Crystal  Space group  Method  Minimum Ti–C interatomic distance [Å]  Minimum Hf–C interatomic distance [Å]  Minimum Ti–Ga interatomic distance [Å]
HfTiGaC  P-3m1, #164  r2SCAN meta-GGA  2.15  2.23  2.83